Formula, Case, Method, Remark, Quadrupole coupling C_Q of ¹⁷O [MHz]
low-density a-InGaZnO4 model with ρ = 5.24 g·cm⁻³, "O atom (bonded to 1 In, 1 Ga and 2 Zn; 2.98 Å from the defect) at an O vacancy holding one H (charge +1; as H on metal; the missing O was bonded to 1 In, 1 Ga and 1 Zn; nearest metals Zn at 1.9 Å, In at 2.2 Å, Zn at 2.7 Å, Ga at 2.9 Å and In at 3.2 Å)", HSE06 on r²SCAN geometries, such values missed their lab check; a learned potential made the glass, -1.91